Relaxed structures from a DFT study of interstitial Si near the interface of SiO2 on Si(001) (model 3)

They can include metastable forms and reference structures, such as a clean host or a free molecule. Learned potentials proposed many of the starting structures, and made any amorphous part.

A periodic cell (H6O69Si134), relaxed in r2SCAN:
209
Lattice="10.8886 0 0 0 10.8886 0 0.5359 0.1607 30.0152" pbc="T T T"
O 2.801 8.19 0.118
O 8.319 2.691 0.21
Si 4.397 4.107 0.626
Si 1.655 7.098 0.587
Si 3.923 9.309 0.591
Si 1.284 1.28 0.703
Si 7.453 7.377 0.737
Si 9.138 9.095 0.723
Si 7.246 1.56 0.755
Si 9.431 3.761 0.799
Si 2.817 5.411 1.838
Si 2.837 0.033 1.945
Si 8.321 5.507 1.926
Si 0.09 8.207 1.947
Si 5.568 8.204 1.9
Si 5.679 2.773 2.046
Si 8.3 10.842 2.075
Si 0.042 2.617 2.156
Si 4.233 6.762 3.241
Si 4.224 1.386 3.313
Si 1.488 4.079 3.307
Si 9.717 6.77 3.328
Si 1.465 9.564 3.319
Si 6.986 4.174 3.38
Si 6.821 9.565 3.36
Si 9.625 1.267 3.499
Si 8.255 8.142 4.595
Si 2.866 8.157 4.606
Si 5.522 0.031 4.739
Si 2.863 2.744 4.688
Si 8.296 2.748 4.736
Si 0.154 5.422 4.712
Si 5.58 5.492 4.719
Si 0.185 10.88 4.787
Si 1.568 6.767 6.018
Si 9.615 9.477 5.965
Si 1.52 1.393 6.108
Si 6.863 1.44 6.066
Si 4.221 4.109 6.063
Si 9.684 4.069 6.091
Si 6.958 6.855 6.089
Si 4.165 9.521 6.051
Si 8.299 5.424 7.416
Si 2.884 5.452 7.446
Si 0.267 8.139 7.437
Si 5.538 8.191 7.423
Si 2.861 10.899 7.445
Si 8.28 0.153 7.457
Si 0.155 2.741 7.47
Si 5.552 2.773 7.455
Si 9.026 8.905 8.129
Si 4.197 1.401 8.794
Si 1.534 4.083 8.818
Si 6.947 4.098 8.818
Si 9.669 6.705 8.815
Si 4.223 6.826 8.829
Si 1.531 9.534 8.826
Si 6.83 9.557 8.827
Si 9.663 1.424 8.858
Si 5.524 0.105 10.196
Si 2.868 2.725 10.191
Si 8.3 2.773 10.22
Si 0.196 5.407 10.197
Si 5.588 5.45 10.178
Si 2.878 8.198 10.203
Si 10.994 10.856 10.164
Si 8.271 8.134 10.26
Si 1.499 1.34 11.524
Si 1.526 6.795 11.545
Si 6.897 1.426 11.574
Si 4.244 4.089 11.554
Si 9.689 4.106 11.584
Si 6.917 6.773 11.61
Si 9.635 9.507 11.556
Si 4.204 9.605 11.559
Si 8.219 10.863 12.846
Si 11.067 2.712 12.884
Si 2.918 5.461 12.915
Si 10.976 8.093 12.868
Si 5.575 8.239 12.862
Si 5.573 2.789 13.01
Si 8.334 5.451 12.97
Si 2.85 10.938 12.97
Si 9.602 1.33 14.104
Si 1.57 4.064 14.25
Si 4.278 6.902 14.242
Si 1.442 9.444 14.159
Si 6.9 9.536 14.289
Si 4.211 1.42 14.4
Si 6.976 4.161 14.386
Si 9.675 6.802 14.365
Si 10.89 10.76 15.411
Si 8.387 2.684 15.579
Si 11.112 5.395 15.622
Si 2.817 8.186 15.559
Si 5.773 5.773 15.678
Si 8.279 8.209 15.673
Si 5.588 10.914 15.703
Si 3.058 2.985 15.779
O 1.081 0.898 16.104
Si 10.125 3.653 16.823
Si 4.226 4.64 16.892
Si 1.797 6.57 16.925
Si 4.009 9.644 16.918
Si 9.418 9.769 16.944
Si 7.273 1.154 16.962
Si 0.838 2.01 17.258
O 2.353 2.61 17.273
Si 6.922 7.143 17.276
O 3.022 5.616 17.457
O 8.353 10.911 17.476
H 3.103 10.575 17.649
O 5.018 4.01 18.168
H 9.74 4.03 18.196
O 1.082 7.211 18.24
O 6.751 1.993 18.262
O 10.005 9.005 18.274
Si 5.388 8.546 18.402
O 11.211 1.192 18.558
Si 6.314 3.41 18.91
O 7.561 4.457 18.919
O 9.562 6.44 18.968
Si 10.622 7.677 18.985
Si 7.986 6.025 19.142
O 6.003 9.822 19.26
O 4.775 7.52 19.54
Si 10.923 1.218 20.144
O 5.849 3.135 20.417
O 9.332 1.156 20.499
O 11.041 8.109 20.487
O 0.667 2.591 20.682
O 7.713 6.323 20.73
Si 5.658 10.4 20.741
O 4.675 0.791 20.772
O 0.705 10.76 20.766
O 3.257 2.951 21.026
Si 4.561 7.666 21.146
Si 4.722 2.339 21.252
O 1.591 4.956 21.401
Si 10.939 9.426 21.421
O 7.042 10.884 21.395
O 3.035 7.26 21.486
Si 8.602 0.245 21.637
Si 1.781 3.337 21.574
O 4.918 9.2 21.553
O 9.359 9.703 21.675
O 5.512 6.677 21.99
Si 7.008 6.106 22.179
Si 2.333 6.063 22.318
O 6.988 4.548 22.643
O 5.213 2.512 22.789
O 0.797 9.16 22.82
O 8.76 0.98 23.06
O 1.516 2.822 23.079
O 3.481 5.238 23.109
O 1.35 6.677 23.437
O 7.713 6.962 23.361
Si 6.21 3.495 23.611
H 1.976 3.23 23.82
Si 0.672 8.04 23.974
O 10.026 7.715 24.266
Si 8.095 1.203 24.507
O 7.215 2.562 24.464
Si 3.922 5.114 24.648
O 5.346 4.364 24.671
Si 8.581 7.204 24.703
O 7.187 10.792 24.902
O 2.751 4.193 25.301
O 4.035 6.567 25.331
O 1.359 8.576 25.315
O 9.317 1.412 25.543
O 8.704 5.797 25.514
O 7.96 8.357 25.667
O 5.441 8.818 25.707
H 2.824 10.578 25.83
Si 6.886 9.547 25.907
O 0.756 2.683 26.15
Si 4.547 7.655 26.419
Si 2.151 9.425 26.438
Si 10.159 2.226 26.647
Si 2.034 3.559 26.603
O 9.356 3.599 26.983
Si 8.963 5.176 26.987
O 3.263 8.402 27.066
O 3.114 2.608 27.333
O 5.281 4.15 27.415
O 6.931 10.179 27.406
O 5.411 6.829 27.524
O 1.633 4.785 27.567
O 1.11 9.964 27.556
O 5.378 1.444 27.721
O 10.178 6.023 27.679
O 7.602 5.342 27.836
O 10.365 1.193 27.885
Si 4.566 2.812 28.007
Si 6.018 5.437 28.096
Si 6.146 0.222 28.471
Si 0.575 5.519 28.538
Si 11.027 10.762 28.572
O 9.914 9.734 29.161
O 1.366 6.718 29.279
H 7.706 7.307 29.317
O 5.08 10.179 29.263
O 7.198 0.907 29.48
O 4.416 3.099 29.596
O 10.912 4.426 29.584
H 2.335 2.375 29.714
O 5.755 5.354 29.701
O 0.949 0.319 29.894

A periodic cell (H6O69Si134, charge +1, net moment 1 μB), relaxed in r2SCAN:
209
Lattice="10.8886 0 0 0 10.8886 0 0.5359 0.1607 30.0152" pbc="T T T"
O 2.823 8.192 0.137
O 8.332 2.708 0.226
Si 4.403 4.108 0.61
Si 1.665 7.102 0.579
Si 3.941 9.317 0.602
Si 1.291 1.285 0.693
Si 7.261 1.564 0.744
Si 7.457 7.38 0.742
Si 9.145 9.1 0.719
Si 9.446 3.778 0.807
Si 2.824 5.412 1.827
Si 2.84 0.038 1.944
Si 8.331 5.522 1.939
Si 0.096 8.209 1.94
Si 5.586 8.212 1.92
Si 5.685 2.769 2.026
Si 8.314 10.849 2.073
Si 0.056 2.624 2.156
Si 4.229 6.765 3.236
Si 4.236 1.389 3.301
Si 1.498 4.091 3.305
Si 9.725 6.79 3.349
Si 1.459 9.571 3.314
Si 6.993 4.161 3.365
Si 6.853 9.57 3.381
Si 9.643 1.272 3.499
Si 2.849 8.152 4.601
Si 5.543 0.045 4.735
Si 2.868 2.739 4.671
Si 8.307 2.751 4.735
Si 0.17 5.438 4.717
Si 5.563 5.457 4.687
Si 8.29 8.17 4.66
Si 0.163 10.853 4.793
Si 1.529 6.816 6.048
Si 6.952 6.799 6.035
Si 4.164 9.528 6.017
Si 1.519 1.381 6.075
Si 6.918 1.409 6.074
Si 4.216 4.097 6.058
Si 9.695 4.082 6.086
Si 9.65 9.491 6.077
Si 5.495 8.105 7.341
Si 0.143 2.708 7.446
Si 5.582 2.765 7.437
Si 2.857 5.446 7.434
Si 8.316 5.453 7.417
Si 0.152 8.158 7.418
Si 2.86 10.893 7.424
Si 8.291 10.901 7.391
Si 6.846 9.494 8.661
Si 9.64 1.345 8.84
Si 4.207 1.406 8.766
Si 1.503 4.074 8.796
Si 6.949 4.12 8.799
Si 4.206 6.8 8.823
Si 9.702 6.793 8.78
Si 1.503 9.525 8.783
Si 8.283 8.137 10.125
Si 2.878 2.743 10.164
Si 8.29 2.779 10.194
Si 11.039 5.425 10.15
Si 5.604 5.464 10.175
Si 2.85 8.187 10.171
Si 0.183 10.877 10.176
Si 5.516 10.924 10.155
Si 8.003 10.65 10.448
Si 1.54 1.369 11.527
Si 4.237 4.111 11.54
Si 1.531 6.752 11.516
Si 4.188 9.581 11.546
Si 6.82 1.529 11.611
Si 9.689 4.108 11.559
Si 6.96 6.817 11.556
Si 9.763 9.44 11.554
Si 5.577 8.219 12.834
Si 11.068 2.717 12.863
Si 2.91 5.446 12.914
Si 8.325 5.457 12.938
Si 11.032 7.998 12.904
Si 8.186 10.818 12.872
Si 2.855 10.932 12.963
Si 5.491 2.856 13.073
Si 9.601 1.329 14.071
Si 4.278 6.89 14.227
Si 1.445 9.44 14.154
Si 1.562 4.054 14.252
Si 6.858 9.501 14.304
Si 4.183 1.409 14.423
Si 6.973 4.189 14.386
Si 9.656 6.771 14.379
Si 10.877 10.75 15.396
Si 8.373 2.677 15.548
Si 2.818 8.175 15.549
Si 11.101 5.375 15.629
Si 5.761 5.776 15.689
Si 8.265 8.194 15.675
Si 5.573 10.908 15.711
Si 3.037 2.975 15.794
O 1.055 0.906 16.076
Si 10.105 3.633 16.816
Si 4.216 4.631 16.9
Si 1.787 6.564 16.922
Si 3.991 9.637 16.92
Si 9.408 9.764 16.936
Si 7.264 1.155 16.951
Si 0.814 1.992 17.26
O 2.326 2.599 17.277
Si 6.911 7.143 17.287
O 3.011 5.611 17.452
O 8.349 10.914 17.452
H 3.069 10.571 17.626
O 6.752 2.004 18.24
O 5.011 4.007 18.171
H 9.686 4.009 18.177
O 1.073 7.22 18.224
O 9.994 9 18.258
Si 5.375 8.55 18.412
O 11.19 1.16 18.546
Si 6.31 3.409 18.915
O 7.552 4.462 18.917
O 9.558 6.438 18.954
Si 10.615 7.678 18.983
Si 7.984 6.024 19.154
O 5.988 9.83 19.256
O 4.765 7.516 19.537
Si 10.922 1.208 20.142
O 5.851 3.119 20.416
O 9.332 1.151 20.5
O 11.035 8.112 20.478
O 0.678 2.587 20.645
O 7.718 6.325 20.736
Si 5.655 10.397 20.749
O 4.671 0.785 20.78
O 0.71 10.755 20.763
O 3.26 2.952 21.022
Si 4.555 7.658 21.149
Si 4.719 2.334 21.259
O 1.586 4.953 21.391
Si 10.944 9.424 21.427
O 7.046 10.873 21.389
O 3.028 7.254 21.482
Si 8.604 0.242 21.644
Si 1.778 3.334 21.56
O 4.921 9.189 21.551
O 9.366 9.704 21.682
O 5.508 6.662 21.978
Si 7.005 6.099 22.185
Si 2.327 6.056 22.316
O 6.99 4.539 22.638
O 5.213 2.509 22.792
O 0.811 9.151 22.816
O 8.756 0.984 23.061
O 1.498 2.81 23.058
O 3.478 5.229 23.1
O 1.348 6.668 23.438
O 7.698 6.958 23.368
Si 6.211 3.493 23.615
H 1.951 3.213 23.807
Si 0.669 8.032 23.973
O 10.018 7.716 24.24
Si 8.096 1.204 24.512
O 7.214 2.562 24.47
Si 3.92 5.114 24.641
O 5.346 4.368 24.667
Si 8.581 7.203 24.702
O 7.191 10.791 24.905
O 2.75 4.195 25.296
O 4.034 6.572 25.316
O 1.341 8.564 25.324
O 9.319 1.415 25.546
O 8.716 5.796 25.512
O 7.966 8.354 25.669
O 5.445 8.818 25.702
H 2.813 10.57 25.811
Si 6.89 9.544 25.905
O 0.76 2.682 26.148
Si 4.548 7.655 26.408
Si 2.148 9.421 26.432
Si 10.163 2.229 26.647
Si 2.039 3.558 26.598
O 9.364 3.602 26.992
Si 8.972 5.179 26.986
O 3.265 8.402 27.06
O 3.122 2.605 27.324
O 5.296 4.143 27.411
O 6.937 10.17 27.408
O 5.409 6.825 27.514
O 1.641 4.777 27.573
O 1.122 9.967 27.563
O 5.385 1.44 27.723
O 10.187 6.026 27.682
O 7.611 5.353 27.836
O 10.372 1.198 27.889
Si 4.574 2.809 27.997
Si 6.025 5.438 28.085
Si 6.162 0.222 28.469
Si 0.587 5.527 28.534
Si 11.034 10.765 28.57
O 9.918 9.736 29.161
O 1.384 6.728 29.268
H 7.701 7.304 29.326
O 5.105 10.188 29.284
O 7.225 0.914 29.466
O 4.417 3.099 29.589
O 10.929 4.449 29.602
H 2.339 2.375 29.698
O 5.759 5.357 29.693
O 0.946 0.321 29.904

A periodic cell (H6O69Si134), relaxed in r2SCAN:
209
Lattice="10.8886 0 0 0 10.8886 0 0.5359 0.1607 30.0152" pbc="T T T"
O 2.815 8.196 0.128
O 8.322 2.707 0.222
Si 4.403 4.112 0.618
Si 1.662 7.104 0.585
Si 3.937 9.317 0.597
Si 1.289 1.289 0.69
Si 7.46 7.388 0.741
Si 9.147 9.104 0.721
Si 7.252 1.567 0.755
Si 9.434 3.781 0.806
Si 2.825 5.416 1.832
Si 2.843 0.045 1.935
Si 8.326 5.527 1.941
Si 0.096 8.213 1.946
Si 5.584 8.214 1.915
Si 5.682 2.78 2.041
Si 0.05 2.627 2.146
Si 8.308 10.849 2.074
Si 4.238 6.769 3.239
Si 4.225 1.395 3.304
Si 1.496 4.084 3.299
Si 9.723 6.792 3.349
Si 1.472 9.576 3.308
Si 6.989 4.181 3.378
Si 6.844 9.574 3.38
Si 9.636 1.279 3.49
Si 2.878 8.171 4.601
Si 5.53 0.049 4.728
Si 2.851 2.734 4.684
Si 8.307 2.763 4.731
Si 0.168 5.432 4.703
Si 5.561 5.475 4.714
Si 8.259 8.147 4.657
Si 0.168 10.863 4.766
Si 1.591 6.768 6.008
Si 4.198 9.523 6.044
Si 9.648 9.51 6.023
Si 1.496 1.368 6.093
Si 6.858 1.468 6.053
Si 4.208 4.1 6.064
Si 9.686 4.101 6.085
Si 6.925 6.822 6.089
Si 8.15 0.046 7.418
Si 0.152 2.755 7.442
Si 8.293 5.439 7.43
Si 2.883 5.451 7.447
Si 0.167 8.024 7.403
Si 5.55 8.184 7.437
Si 2.88 10.898 7.416
Si 5.548 2.777 7.456
Si 10.223 10.101 8.259
Si 4.209 1.383 8.788
Si 9.659 1.448 8.811
Si 1.511 4.095 8.81
Si 6.934 4.107 8.823
Si 4.229 6.813 8.835
Si 9.673 6.756 8.805
Si 1.567 9.531 8.786
Si 6.868 9.56 8.822
Si 8.328 8.201 10.1
Si 2.886 2.747 10.165
Si 8.25 2.75 10.227
Si 11.02 5.406 10.174
Si 5.609 5.471 10.194
Si 2.859 8.147 10.216
Si 5.52 10.931 10.177
Si 11.025 10.884 10.342
Si 1.482 6.757 11.544
Si 6.989 6.846 11.533
Si 1.565 1.406 11.58
Si 6.859 1.386 11.572
Si 4.252 4.1 11.55
Si 9.668 4.087 11.574
Si 9.605 9.483 11.586
Si 4.184 9.586 11.556
Si 5.583 8.219 12.834
Si 11.045 2.718 12.902
Si 2.9 5.447 12.911
Si 8.315 5.461 12.938
Si 10.952 8.062 12.879
Si 8.185 10.842 12.86
Si 5.558 2.773 13.005
Si 2.856 10.918 12.99
Si 9.586 1.31 14.099
Si 4.276 6.892 14.22
Si 1.423 9.428 14.153
Si 1.556 4.061 14.263
Si 6.865 9.522 14.298
Si 4.205 1.413 14.412
Si 6.968 4.16 14.362
Si 9.656 6.775 14.373
Si 10.878 10.746 15.409
Si 2.811 8.172 15.544
Si 8.373 2.678 15.565
Si 11.094 5.383 15.638
Si 5.759 5.759 15.667
Si 8.261 8.198 15.669
Si 5.568 10.902 15.719
Si 3.043 2.973 15.783
O 1.069 0.883 16.1
Si 10.11 3.632 16.825
Si 4.214 4.631 16.889
Si 1.788 6.563 16.922
Si 3.984 9.63 16.922
Si 9.403 9.759 16.939
Si 7.261 1.148 16.958
Si 0.825 1.992 17.257
O 2.338 2.596 17.276
Si 6.907 7.132 17.269
O 3.013 5.61 17.456
O 8.346 10.909 17.469
H 3.068 10.546 17.658
O 5.01 4.004 18.163
H 9.718 4 18.198
O 1.077 7.216 18.235
O 6.746 1.99 18.26
O 9.99 8.998 18.271
Si 5.373 8.534 18.399
O 11.207 1.173 18.558
Si 6.307 3.405 18.907
O 7.553 4.453 18.917
O 9.556 6.433 18.96
Si 10.614 7.673 18.98
Si 7.978 6.021 19.136
O 5.991 9.812 19.254
O 4.769 7.507 19.541
Si 10.92 1.206 20.144
O 5.842 3.132 20.414
O 9.328 1.144 20.496
O 11.031 8.102 20.483
O 0.664 2.58 20.68
O 7.704 6.323 20.724
Si 5.653 10.391 20.736
O 4.675 0.785 20.769
O 0.703 10.751 20.768
O 3.253 2.941 21.03
Si 4.555 7.659 21.145
Si 4.719 2.333 21.251
O 1.587 4.948 21.396
Si 10.937 9.417 21.423
O 7.04 10.868 21.389
O 3.028 7.254 21.485
O 4.911 9.194 21.549
Si 8.598 0.237 21.636
Si 1.776 3.329 21.572
O 9.359 9.698 21.685
O 5.507 6.673 21.992
Si 7.004 6.103 22.175
Si 2.328 6.055 22.314
O 6.986 4.545 22.639
O 5.214 2.506 22.787
O 0.804 9.149 22.816
O 8.753 0.982 23.053
O 1.509 2.821 23.08
O 3.479 5.231 23.102
O 1.346 6.665 23.436
O 7.712 6.96 23.355
Si 6.209 3.493 23.608
H 1.969 3.235 23.818
Si 0.672 8.03 23.971
O 10.024 7.715 24.259
Si 8.097 1.207 24.504
O 7.215 2.563 24.464
Si 3.923 5.117 24.642
O 5.343 4.362 24.667
Si 8.58 7.202 24.697
O 7.194 10.794 24.903
O 2.748 4.208 25.303
O 4.045 6.575 25.315
O 1.359 8.563 25.315
O 9.325 1.421 25.533
O 8.705 5.794 25.506
O 7.96 8.354 25.663
O 5.445 8.825 25.708
H 2.824 10.569 25.817
Si 6.892 9.549 25.907
O 0.763 2.688 26.152
Si 4.552 7.656 26.412
Si 2.153 9.419 26.432
Si 10.164 2.231 26.642
Si 2.043 3.563 26.605
O 9.361 3.603 26.983
Si 8.973 5.181 26.981
O 3.266 8.398 27.063
O 3.131 2.61 27.319
O 5.305 4.145 27.41
O 6.944 10.178 27.407
O 5.416 6.826 27.514
O 1.114 9.964 27.549
O 1.646 4.778 27.583
O 5.386 1.44 27.72
O 10.196 6.029 27.659
O 7.617 5.356 27.836
O 10.367 1.194 27.878
Si 4.58 2.812 28
Si 6.031 5.439 28.091
Si 6.16 0.223 28.471
Si 0.583 5.531 28.535
Si 11.033 10.764 28.565
O 9.92 9.738 29.157
O 1.377 6.731 29.27
H 7.708 7.313 29.323
O 5.101 10.178 29.268
O 7.214 0.919 29.473
O 4.422 3.104 29.588
O 10.903 4.454 29.587
H 2.335 2.383 29.697
O 5.763 5.358 29.695
O 0.956 0.325 29.885

A periodic cell (H6O69Si134, charge -2), relaxed in r2SCAN:
209
Lattice="10.8886 0 0 0 10.8886 0 0.5359 0.1607 30.0152" pbc="T T T"
O 2.818 8.197 0.135
O 8.327 2.708 0.236
Si 4.403 4.114 0.644
Si 1.666 7.107 0.617
Si 3.937 9.317 0.635
Si 1.298 1.291 0.719
Si 7.457 7.394 0.743
Si 9.145 9.095 0.728
Si 7.254 1.569 0.779
Si 9.44 3.78 0.833
Si 2.83 5.419 1.858
Si 8.329 5.542 1.942
Si 5.587 8.212 1.942
Si 2.834 0.038 1.974
Si 0.095 8.217 1.968
Si 5.678 2.777 2.059
Si 8.306 10.833 2.079
Si 0.057 2.626 2.172
Si 4.231 1.387 3.337
Si 1.497 4.098 3.331
Si 4.23 6.777 3.273
Si 6.989 4.205 3.366
Si 9.72 6.797 3.377
Si 1.465 9.568 3.356
Si 6.844 9.572 3.413
Si 9.639 1.248 3.49
Si 2.862 2.744 4.707
Si 8.302 2.756 4.664
Si 0.182 5.453 4.74
Si 5.576 5.489 4.73
Si 2.864 8.161 4.651
Si 8.284 8.173 4.694
Si 5.526 0.04 4.77
Si 0.141 10.842 4.82
Si 6.913 1.473 6.019
Si 9.693 4.036 6.023
Si 1.507 1.368 6.101
Si 4.214 4.116 6.085
Si 6.962 6.819 6.107
Si 1.511 6.855 6.095
Si 4.204 9.493 6.098
Si 9.605 9.517 6.131
Si 8.267 0.124 7.369
Si 0.137 2.724 7.448
Si 5.571 2.756 7.437
Si 8.319 5.367 7.379
Si 2.864 5.485 7.444
Si 2.845 10.868 7.439
Si 5.633 8.16 7.528
Si 10.954 8.182 7.516
Si 6.856 9.78 8.749
Si 4.186 1.389 8.771
Si 9.659 1.365 8.831
Si 1.529 4.074 8.795
Si 6.936 4.104 8.819
Si 9.728 6.6 8.768
Si 1.47 9.549 8.837
Si 4.223 6.804 8.863
Si 8.942 9.083 9.448
Si 7.606 7.167 9.506
Si 2.87 2.727 10.147
Si 5.5 0.111 10.18
Si 8.287 2.734 10.175
Si 0.184 5.359 10.182
Si 5.548 5.4 10.227
Si 2.837 8.185 10.171
Si 11.054 10.932 10.227
Si 1.55 1.386 11.532
Si 1.504 6.764 11.518
Si 4.185 9.591 11.523
Si 6.878 1.416 11.557
Si 4.202 4.051 11.555
Si 9.666 4.075 11.554
Si 6.909 6.706 11.638
Si 9.663 9.582 11.56
Si 10.939 8.064 12.823
Si 5.577 8.231 12.823
Si 8.196 10.859 12.833
Si 11.057 2.709 12.873
Si 2.896 5.446 12.902
Si 5.551 2.768 13.002
Si 8.326 5.414 12.964
Si 2.85 10.92 12.956
Si 9.589 1.317 14.089
Si 1.412 9.42 14.121
Si 1.548 4.062 14.247
Si 4.271 6.898 14.209
Si 9.659 6.778 14.348
Si 6.876 9.53 14.272
Si 4.202 1.398 14.398
Si 6.963 4.137 14.378
Si 10.873 10.739 15.386
Si 2.795 8.168 15.528
Si 8.371 2.663 15.57
Si 11.093 5.388 15.623
Si 8.26 8.192 15.645
Si 5.755 5.758 15.653
Si 5.577 10.899 15.705
Si 3.043 2.972 15.758
O 1.064 0.855 16.117
Si 10.107 3.637 16.811
Si 4.213 4.628 16.867
Si 1.79 6.554 16.91
Si 3.987 9.621 16.9
Si 9.399 9.748 16.915
Si 7.268 1.133 16.956
Si 0.824 1.998 17.235
O 2.339 2.594 17.26
Si 6.907 7.129 17.253
O 3.015 5.603 17.459
O 8.345 10.887 17.485
H 3.092 10.536 17.667
O 5.01 3.993 18.15
H 9.738 3.991 18.197
O 1.083 7.194 18.242
O 6.755 1.976 18.272
O 9.997 8.989 18.256
Si 5.373 8.525 18.377
O 11.213 1.207 18.567
Si 6.305 3.399 18.89
O 7.548 4.45 18.93
O 9.554 6.428 18.971
Si 10.615 7.664 18.962
Si 7.97 6.023 19.122
O 5.986 9.802 19.254
O 4.77 7.507 19.541
Si 10.911 1.215 20.14
O 5.83 3.133 20.404
O 9.319 1.148 20.498
O 11.027 8.101 20.474
O 0.644 2.577 20.723
O 7.702 6.325 20.723
Si 5.647 10.387 20.725
O 4.667 0.782 20.77
O 0.691 10.754 20.763
O 3.242 2.934 21.037
Si 4.556 7.66 21.138
Si 4.715 2.332 21.24
O 1.582 4.947 21.41
Si 10.927 9.415 21.405
O 7.03 10.869 21.39
O 3.029 7.254 21.488
Si 8.589 0.234 21.63
Si 1.771 3.328 21.589
O 4.906 9.195 21.552
O 9.349 9.694 21.675
O 5.505 6.678 21.998
Si 7.004 6.107 22.169
Si 2.326 6.06 22.318
O 6.984 4.547 22.637
O 5.211 2.507 22.779
O 0.793 9.154 22.804
O 8.746 0.969 23.054
O 1.52 2.83 23.104
O 3.474 5.236 23.109
O 1.34 6.675 23.435
O 7.711 6.956 23.36
Si 6.204 3.493 23.601
H 1.976 3.254 23.838
Si 0.667 8.043 23.966
O 10.018 7.73 24.256
Si 8.096 1.206 24.506
O 7.212 2.562 24.454
Si 3.921 5.119 24.649
O 5.338 4.358 24.662
Si 8.578 7.207 24.702
O 7.192 10.797 24.916
O 2.743 4.214 25.307
O 4.048 6.578 25.315
O 1.358 8.582 25.303
O 9.329 1.432 25.525
O 8.719 5.804 25.512
O 7.956 8.361 25.665
O 5.442 8.826 25.716
H 2.836 10.568 25.818
Si 6.886 9.555 25.926
O 0.762 2.695 26.157
Si 4.551 7.656 26.422
Si 2.151 9.427 26.435
Si 10.163 2.234 26.649
Si 2.041 3.57 26.618
O 9.356 3.607 26.974
Si 8.978 5.187 26.993
O 3.257 8.394 27.057
O 3.133 2.615 27.316
O 5.306 4.144 27.406
O 6.932 10.182 27.42
O 5.412 6.821 27.515
O 1.11 9.98 27.538
O 1.644 4.789 27.585
O 5.375 1.437 27.727
O 10.201 6.029 27.669
O 7.612 5.359 27.825
O 10.36 1.19 27.872
Si 4.579 2.815 28.014
Si 6.029 5.435 28.104
Si 6.154 0.229 28.5
Si 0.585 5.53 28.563
Si 11.033 10.769 28.579
O 9.928 9.735 29.154
O 1.382 6.728 29.288
H 7.688 7.329 29.323
O 5.098 10.184 29.292
O 7.218 0.939 29.47
O 4.417 3.12 29.589
O 10.899 4.435 29.585
H 2.355 2.371 29.717
O 5.765 5.352 29.698
O 0.966 0.341 29.878
